Computed values

GGA-PBE run on TiTa2V5C4 [No. 156] finished: DOS near EF (about ±0.4 eV) = 0.639 states/eV per atom
r2SCAN meta-GGA run on CrN [I4/mmm], +1.5% shear strain between [110] and [001] (remark: doubtful) finished: DOS near EF (about ±0.4 eV) = 0.102 states/eV per atom
GGA-PBEsol run on PtCo7Ge7Si [No. 8], -2% biaxial strain in the (010) plane (remark: doubtful) finished: DOS near EF (about ±0.4 eV) = 0.600 states/eV per atom
r2SCAN meta-GGA run on Pt3IrSi4 [No. 8], -1.5% uniaxial strain along [001] finished: DOS near EF (about ±0.4 eV) = 0.209 states/eV per atom, elastic strain energy = 2.576 meV atom⁻¹, σ (uniaxial, tension positive) = -3.717 GPa
TPSS run on Hf4Ti2C3N3 [No. 6] finished: DOS near EF (about ±0.4 eV) = 0.269 states/eV per atom
GGA-PBEsol run on Mn4InAlB4 [No. 65], spins ferromagnetic finished: DOS near EF (about ±0.4 eV) = 0.685 states/eV per atom, spin polarisation in the vicinity of the Fermi level = 6.83 %, largest atomic spin magnetic moment = 0.276 Bohr magnetons
r2SCAN meta-GGA run on Ti3C2Si [No. 194], +1% uniaxial strain along [1-100], other dimensions held finished: DOS near EF (about ±0.4 eV) = 0.304 states/eV per atom, elastic strain energy = 1.325 meV atom⁻¹, σ (uniaxial, tension positive) = 3.707 GPa
r2SCAN meta-GGA run on Fe [I4/mmm], -1.6% uniaxial strain along [100] finished: DOS near EF (about ±0.4 eV) = 1.055 states/eV per atom, largest atomic spin magnetic moment = 2.444 Bohr magnetons, elastic strain energy = 3.963 meV atom⁻¹, σ (uniaxial, tension positive) = -6.793 GPa; vs experimental value: unstrained Fe (γ (fcc), Fm-3m): ordered moment = 0.7 μB (for Fe, approximate, metastable γ-Fe at low temperature)